Calculated properties

gaseous GeClI2 (name: chlorodiiodogermyl radical) was studied in r2SCAN-D4//ωB97X-D3(BJ) (remark: not checked against measurements; probably a little low, as the bonds to iodine come out too short), where its vertical first electron affinity equals 2.85 eV and its vertical detachment energy of the anion equals 3.93 eV.

Within r2SCAN+rVV10, the InCl3 adsorption complex on clean Ir(111) (coverage 0.98 per nm², reacted: split into InCl2 (on Ir) and Cl (on Ir), 1 In-Cl bond opened) (remark: this method missed its lab check; counts from the monomer, though the vapour can be largely dimers; other products may be lower) is found to have an energy change on reactive adsorption of the gas-phase molecule (negative if exothermic) of -3.03 eV.

Within hybrid DFT (HSE06), a near-interface H interstitial at coherently strained Al0.25Ga0.75N on GaN(0001) (5.2 Å into the Al0.25Ga0.75N from interface 2, the N face, (000-1), of GaN against Al0.25Ga0.75N, bonded to 1 Ga + 1 N at charge +1, bonded to 3 Ga at charge -1, Fermi level at the VBM of GaN, against H2 molecules) (remark: one site in one model; not checked against measurements) is found to have a formation energy of the defect with charge q = +1 of -0.61 eV, a formation energy of the defect with charge q = 0 of 3.00 eV and a formation energy of the defect with charge q = -1 of 4.87 eV.

Within r2SCAN-D4//PBE0-D3(BJ), the gas-phase reaction Sn(OiPr)4 → SnH(OiPr)3 + Me2CO (remark: not checked against measurements) is found to have a one-step enthalpic barrier at 298 K of 160.2 kJ/mol.